First-principles data

Al1 Te4 V1, 2D form, biaxially strained in plane by +1.6% by DFT (PBEsol) → density of states within about 0.2 eV of the Fermi level 0.588 states/eV per atom, spin polarisation near the Fermi level 41.56 %, largest spin moment on one atom 0.989 μB, energy relative to the unstrained cell 3.987 meV/atom, mean in-plane stress, positive in tension 1.080 N/m
trigonal Al1 Ga1 In1 P3 (P3m1, trigonal) by DFT (PBE) → volume 23 Å³ per atom